Relaxed structures from a DFT study of CH3CC adsorbed on Co/Si-terminated CoSi2(110)

They can include metastable forms and reference structures, such as a clean host or a free molecule. Learned potentials proposed many of the starting structures, and made any amorphous part.

A slab (C3Co30H3Si60), relaxed in rev-vdW-DF2 with the first 54 atoms held:
96
Lattice="11.3475 0 0 -3.7825 10.6985 0 0 0 25" pbc="T T F"
Co 0 0 6
Si 6.935 0.446 6
Si 9.456 1.337 6
Co 5.043 1.783 6
Si 0.63 2.229 6
Si 3.152 3.12 6
Co -1.261 3.566 6
Si 5.674 4.012 6
Si 8.195 4.904 6
Co 3.783 5.349 6
Si -0.63 5.795 6
Si 1.891 6.687 6
Co -2.522 7.132 6
Si 4.413 7.578 6
Si 6.935 8.47 6
Co 2.522 8.915 6
Si -1.891 9.361 6
Si 0.63 10.253 6
Si 1.261 0.446 7.891
Co 8.195 0.892 7.891
Si 3.783 1.337 7.891
Si 6.304 2.229 7.891
Co 1.891 2.675 7.891
Si 8.826 3.12 7.891
Si 0 4.012 7.891
Co 6.935 4.458 7.891
Si 2.522 4.904 7.891
Si 5.043 5.795 7.891
Co 0.63 6.241 7.891
Si 7.565 6.687 7.891
Si -1.261 7.578 7.891
Co 5.674 8.024 7.891
Si 1.261 8.47 7.891
Si 3.782 9.361 7.891
Co -0.63 9.807 7.891
Si 6.304 10.253 7.891
Co 0 0 9.783
Si 6.935 0.446 9.783
Si 9.456 1.337 9.783
Co 5.043 1.783 9.783
Si 0.63 2.229 9.783
Si 3.152 3.12 9.783
Co -1.261 3.566 9.783
Si 5.674 4.012 9.783
Si 8.195 4.904 9.783
Co 3.783 5.349 9.783
Si -0.63 5.795 9.783
Si 1.891 6.687 9.783
Co -2.522 7.132 9.783
Si 4.413 7.578 9.783
Si 6.935 8.47 9.783
Co 2.522 8.915 9.783
Si -1.891 9.361 9.783
Si 0.63 10.253 9.783
Co 1.905 2.663 11.61
Co 0.633 6.237 11.607
Co -0.632 9.798 11.62
Si 1.258 0.437 11.683
Co 8.171 0.889 11.657
Si 3.789 1.325 11.694
Si 6.278 2.231 11.698
Si 8.84 3.094 11.665
Si 0.006 4.003 11.678
Co 6.946 4.476 11.727
Si 2.515 4.895 11.685
Si 5.02 5.792 11.698
Si 7.589 6.687 11.691
Si -1.269 7.567 11.706
Co 5.686 8.033 11.719
Si 1.258 8.463 11.696
Si 3.756 9.355 11.699
Si 6.293 10.286 11.651
Co 11.344 0.003 13.535
Si 6.902 0.432 13.509
Si 9.481 1.337 13.523
Si 0.661 2.216 13.522
Co -1.237 3.539 13.53
Si 5.578 3.979 13.48
Si -0.585 5.769 13.545
Si 4.3 7.538 13.467
Si -1.888 9.373 13.536
Co 5.012 1.757 13.58
Si 3.078 3.077 13.565
Si 8.251 4.826 13.586
Co 3.722 5.326 13.562
Si 1.798 6.654 13.576
Co -2.472 7.12 13.615
Si 6.874 8.56 13.628
Co 2.475 8.907 13.575
Si 0.549 10.219 13.561
C 7.287 7.149 14.679
C 7.764 5.971 15.102
C 7.981 5.48 16.509
H 8.919 4.908 16.571
H 7.163 4.8 16.795
H 8.016 6.315 17.222

A slab (C3Co30H3Si60), relaxed in rev-vdW-DF2 with the first 54 atoms held:
96
Lattice="11.3475 0 0 -3.7825 10.6985 0 0 0 25" pbc="T T F"
Co 0 0 6
Si 6.935 0.446 6
Si 9.456 1.337 6
Co 5.043 1.783 6
Si 0.63 2.229 6
Si 3.152 3.12 6
Co -1.261 3.566 6
Si 5.674 4.012 6
Si 8.195 4.904 6
Co 3.783 5.349 6
Si -0.63 5.795 6
Si 1.891 6.687 6
Co -2.522 7.132 6
Si 4.413 7.578 6
Si 6.935 8.47 6
Co 2.522 8.915 6
Si -1.891 9.361 6
Si 0.63 10.253 6
Si 1.261 0.446 7.891
Co 8.195 0.892 7.891
Si 3.783 1.337 7.891
Si 6.304 2.229 7.891
Co 1.891 2.675 7.891
Si 8.826 3.12 7.891
Si 0 4.012 7.891
Co 6.935 4.458 7.891
Si 2.522 4.904 7.891
Si 5.043 5.795 7.891
Co 0.63 6.241 7.891
Si 7.565 6.687 7.891
Si -1.261 7.578 7.891
Co 5.674 8.024 7.891
Si 1.261 8.47 7.891
Si 3.782 9.361 7.891
Co -0.63 9.807 7.891
Si 6.304 10.253 7.891
Co 0 0 9.783
Si 6.935 0.446 9.783
Si 9.456 1.337 9.783
Co 5.043 1.783 9.783
Si 0.63 2.229 9.783
Si 3.152 3.12 9.783
Co -1.261 3.566 9.783
Si 5.674 4.012 9.783
Si 8.195 4.904 9.783
Co 3.783 5.349 9.783
Si -0.63 5.795 9.783
Si 1.891 6.687 9.783
Co -2.522 7.132 9.783
Si 4.413 7.578 9.783
Si 6.935 8.47 9.783
Co 2.522 8.915 9.783
Si -1.891 9.361 9.783
Si 0.63 10.253 9.783
Co 1.879 2.67 11.613
Co 6.913 4.439 11.65
Co 0.653 6.246 11.599
Co -0.66 9.826 11.633
Co 8.222 0.872 11.712
Si 3.772 1.35 11.696
Si 6.286 2.21 11.702
Si 8.826 3.16 11.661
Si -0.002 4.022 11.689
Si 2.528 4.89 11.696
Si 5.019 5.781 11.692
Si 7.581 6.645 11.651
Si -1.247 7.579 11.671
Co 5.688 8.018 11.738
Si 1.244 8.484 11.683
Si 3.761 9.35 11.696
Si 6.339 10.235 11.698
Si 1.207 0.457 11.751
Si 9.508 1.5 13.434
Si 6.844 0.429 13.503
Si 5.65 4.011 13.516
Si 8.195 4.922 13.519
Si -0.568 5.847 13.528
Co -2.494 7.114 13.513
Si 4.3 7.537 13.473
Si -1.898 9.356 13.532
Si 0.563 10.252 13.547
Co 5.006 1.79 13.575
Si 0.674 2.296 13.589
Si 3.056 3.084 13.58
Co -1.26 3.637 13.555
Co 3.756 5.317 13.573
Si 1.83 6.657 13.561
Si 6.988 8.373 13.582
Co 2.468 8.909 13.562
Co 11.275 0.077 13.681
C 6.557 9.47 14.965
C 6.608 10.594 15.558
H 9.596 1.639 16.489
C 10.201 0.752 16.734
H -0.174 1.118 17.1
H 9.703 0.192 17.54

A slab (C3Co30H3Si60), relaxed in rev-vdW-DF2 with the first 54 atoms held:
96
Lattice="11.3475 0 0 -3.7825 10.6985 0 0 0 25" pbc="T T F"
Co 0 0 6
Si 6.935 0.446 6
Si 9.456 1.337 6
Co 5.043 1.783 6
Si 0.63 2.229 6
Si 3.152 3.12 6
Co -1.261 3.566 6
Si 5.674 4.012 6
Si 8.195 4.904 6
Co 3.783 5.349 6
Si -0.63 5.795 6
Si 1.891 6.687 6
Co -2.522 7.132 6
Si 4.413 7.578 6
Si 6.935 8.47 6
Co 2.522 8.915 6
Si -1.891 9.361 6
Si 0.63 10.253 6
Si 1.261 0.446 7.891
Co 8.195 0.892 7.891
Si 3.783 1.337 7.891
Si 6.304 2.229 7.891
Co 1.891 2.675 7.891
Si 8.826 3.12 7.891
Si 0 4.012 7.891
Co 6.935 4.458 7.891
Si 2.522 4.904 7.891
Si 5.043 5.795 7.891
Co 0.63 6.241 7.891
Si 7.565 6.687 7.891
Si -1.261 7.578 7.891
Co 5.674 8.024 7.891
Si 1.261 8.47 7.891
Si 3.782 9.361 7.891
Co -0.63 9.807 7.891
Si 6.304 10.253 7.891
Co 0 0 9.783
Si 6.935 0.446 9.783
Si 9.456 1.337 9.783
Co 5.043 1.783 9.783
Si 0.63 2.229 9.783
Si 3.152 3.12 9.783
Co -1.261 3.566 9.783
Si 5.674 4.012 9.783
Si 8.195 4.904 9.783
Co 3.783 5.349 9.783
Si -0.63 5.795 9.783
Si 1.891 6.687 9.783
Co -2.522 7.132 9.783
Si 4.413 7.578 9.783
Si 6.935 8.47 9.783
Co 2.522 8.915 9.783
Si -1.891 9.361 9.783
Si 0.63 10.253 9.783
Co 8.185 0.901 11.617
Co 6.935 4.464 11.61
Co 5.682 8.032 11.611
Si 1.273 8.434 11.649
Si 1.239 0.441 11.699
Si 3.802 1.344 11.69
Si 6.288 2.238 11.705
Co 1.917 2.667 11.724
Si 8.822 3.126 11.697
Si -0.016 3.992 11.698
Si 2.518 4.93 11.665
Si 5.042 5.801 11.676
Co 0.607 6.227 11.66
Si 7.564 6.685 11.693
Si -1.287 7.566 11.697
Si 3.779 9.364 11.682
Co -0.618 9.804 11.72
Si 6.291 10.26 11.684
Si 6.941 0.44 13.533
Si 0.543 2.2 13.483
Si 5.695 4.058 13.546
Co 3.786 5.38 13.531
Si -0.67 5.782 13.506
Si 1.918 6.697 13.518
Si 4.426 7.604 13.519
Co 2.523 8.909 13.532
Si -2.01 9.324 13.464
Si 9.364 1.318 13.562
Co 5.071 1.823 13.615
Si 3.142 3.212 13.589
Co 10.049 3.558 13.578
Si 8.109 4.871 13.568
Co 8.787 7.106 13.576
Si 6.857 8.439 13.568
Si 0.643 10.142 13.627
Co 7.499 10.687 13.564
C 3.861 0.798 14.681
C 3.488 2.014 15.102
C 3.347 2.534 16.509
H 3.664 3.586 16.56
H 2.289 2.493 16.814
H 3.944 1.939 17.214

A slab (C3Co30H3Si60), relaxed in rev-vdW-DF2 with the first 54 atoms held:
96
Lattice="11.3475 0 0 -3.7825 10.6985 0 0 0 25" pbc="T T F"
Co 0 0 6
Si 6.935 0.446 6
Si 9.456 1.337 6
Co 5.043 1.783 6
Si 0.63 2.229 6
Si 3.152 3.12 6
Co -1.261 3.566 6
Si 5.674 4.012 6
Si 8.195 4.904 6
Co 3.783 5.349 6
Si -0.63 5.795 6
Si 1.891 6.687 6
Co -2.522 7.132 6
Si 4.413 7.578 6
Si 6.935 8.47 6
Co 2.522 8.915 6
Si -1.891 9.361 6
Si 0.63 10.253 6
Si 1.261 0.446 7.891
Co 8.195 0.892 7.891
Si 3.783 1.337 7.891
Si 6.304 2.229 7.891
Co 1.891 2.675 7.891
Si 8.826 3.12 7.891
Si 0 4.012 7.891
Co 6.935 4.458 7.891
Si 2.522 4.904 7.891
Si 5.043 5.795 7.891
Co 0.63 6.241 7.891
Si 7.565 6.687 7.891
Si -1.261 7.578 7.891
Co 5.674 8.024 7.891
Si 1.261 8.47 7.891
Si 3.782 9.361 7.891
Co -0.63 9.807 7.891
Si 6.304 10.253 7.891
Co 0 0 9.783
Si 6.935 0.446 9.783
Si 9.456 1.337 9.783
Co 5.043 1.783 9.783
Si 0.63 2.229 9.783
Si 3.152 3.12 9.783
Co -1.261 3.566 9.783
Si 5.674 4.012 9.783
Si 8.195 4.904 9.783
Co 3.783 5.349 9.783
Si -0.63 5.795 9.783
Si 1.891 6.687 9.783
Co -2.522 7.132 9.783
Si 4.413 7.578 9.783
Si 6.935 8.47 9.783
Co 2.522 8.915 9.783
Si -1.891 9.361 9.783
Si 0.63 10.253 9.783
Co 1.899 2.683 11.611
Si 8.838 3.085 11.649
Co 0.62 6.25 11.616
Co -0.63 9.814 11.61
Si 1.26 0.452 11.676
Co 8.172 0.878 11.66
Si 3.782 1.336 11.693
Si 6.278 2.217 11.697
Si -0.004 4.015 11.682
Co 6.947 4.455 11.72
Si 2.508 4.91 11.684
Si 5.022 5.79 11.699
Si 7.585 6.694 11.69
Si -1.277 7.587 11.705
Co 5.7 8.016 11.724
Si 1.257 8.475 11.697
Si 3.767 9.341 11.698
Si 6.301 10.279 11.665
Co 0.004 0.031 13.531
Si 6.895 0.433 13.506
Si 9.484 1.348 13.518
Si 0.644 2.255 13.519
Co -1.259 3.56 13.532
Si 5.555 3.975 13.464
Si -0.624 5.789 13.533
Si 4.325 7.549 13.483
Si -1.87 9.408 13.546
Co 5.004 1.757 13.576
Si 3.074 3.09 13.568
Si 8.208 4.793 13.627
Co 3.717 5.338 13.564
Si 1.799 6.667 13.562
Co -2.494 7.172 13.615
Si 6.925 8.561 13.589
Co 2.484 8.908 13.578
Si 0.544 10.221 13.568
C 7.644 6.148 14.68
C 7.269 7.363 15.103
C 7.129 7.88 16.51
H 7.457 8.928 16.566
H 6.07 7.848 16.812
H 7.717 7.277 17.216

A slab (C3Co30H3Si60), relaxed in rev-vdW-DF2 with the first 54 atoms held:
96
Lattice="11.3475 0 0 -3.7825 10.6985 0 0 0 25" pbc="T T F"
Co 0 0 6
Si 6.935 0.446 6
Si 9.456 1.337 6
Co 5.043 1.783 6
Si 0.63 2.229 6
Si 3.152 3.12 6
Co -1.261 3.566 6
Si 5.674 4.012 6
Si 8.195 4.904 6
Co 3.783 5.349 6
Si -0.63 5.795 6
Si 1.891 6.687 6
Co -2.522 7.132 6
Si 4.413 7.578 6
Si 6.935 8.47 6
Co 2.522 8.915 6
Si -1.891 9.361 6
Si 0.63 10.253 6
Si 1.261 0.446 7.891
Co 8.195 0.892 7.891
Si 3.783 1.337 7.891
Si 6.304 2.229 7.891
Co 1.891 2.675 7.891
Si 8.826 3.12 7.891
Si 0 4.012 7.891
Co 6.935 4.458 7.891
Si 2.522 4.904 7.891
Si 5.043 5.795 7.891
Co 0.63 6.241 7.891
Si 7.565 6.687 7.891
Si -1.261 7.578 7.891
Co 5.674 8.024 7.891
Si 1.261 8.47 7.891
Si 3.782 9.361 7.891
Co -0.63 9.807 7.891
Si 6.304 10.253 7.891
Co 0 0 9.783
Si 6.935 0.446 9.783
Si 9.456 1.337 9.783
Co 5.043 1.783 9.783
Si 0.63 2.229 9.783
Si 3.152 3.12 9.783
Co -1.261 3.566 9.783
Si 5.674 4.012 9.783
Si 8.195 4.904 9.783
Co 3.783 5.349 9.783
Si -0.63 5.795 9.783
Si 1.891 6.687 9.783
Co -2.522 7.132 9.783
Si 4.413 7.578 9.783
Si 6.935 8.47 9.783
Co 2.522 8.915 9.783
Si -1.891 9.361 9.783
Si 0.63 10.253 9.783
Co 6.92 4.459 11.625
Co 0.641 6.263 11.64
Co 5.672 8.019 11.621
Co -0.637 9.823 11.641
Si 1.251 0.446 11.69
Co 8.222 0.877 11.657
Si 3.805 1.334 11.701
Si 6.316 2.222 11.683
Co 1.877 2.671 11.72
Si 8.819 3.121 11.671
Si -0.01 4.05 11.655
Si 2.531 4.918 11.689
Si 5.032 5.801 11.698
Si 7.575 6.693 11.695
Si -1.27 7.572 11.681
Si 1.275 8.492 11.711
Si 3.78 9.348 11.7
Si 6.344 10.236 11.72
Si 6.959 0.437 13.524
Si 9.513 1.333 13.53
Si 3.244 3.154 13.457
Co 10.069 3.581 13.51
Si 8.184 4.9 13.515
Si -0.627 5.79 13.53
Si 1.887 6.676 13.53
Si -1.808 9.292 13.543
Co 5.088 1.779 13.56
Si 0.597 2.299 13.606
Si 5.708 4.025 13.553
Co 3.796 5.375 13.573
Co -2.514 7.124 13.566
Si 4.47 7.613 13.562
Si 6.903 8.434 13.554
Co 2.537 8.914 13.581
Si 0.618 10.236 13.562
Co -3.693 10.628 13.634
C 0.907 0.839 14.983
C 1.358 1.914 15.512
H 1.392 3.791 16.513
C 1.794 2.773 16.623
H 2.892 2.849 16.663
H 1.434 2.355 17.576
